First-principles data

1. Au2InSn (P-6m2), 3 + 3 superlattice: r2SCAN meta-GGA (remark: doubtful: the k-mesh, or the interpolation on it, may be too coarse) lattice constant c 17.04 Å
2. 1T-platinum diselenide (P$\bar{3}$m1, No. 164): r²SCAN+D3(BJ) (remark: doubtful) lattice constant c 5.212 Å [observed: a = 3.728, c = 5.081 Å (Cd(OH)2 type, 293 K, X-ray powder diffraction)]
3. CdZnSn$_2$Te$_4$ (P3m1, No. 156), 1 + 1 superlattice: r²SCAN+rVV10 (remark: doubtful: two programs disagree under rev-vdW-DF2) lattice constant c 17.08 Å